DFT results

TlNiGaF6 in P-31c, trigonal / PBE+U / volume 13.7 A^3/atom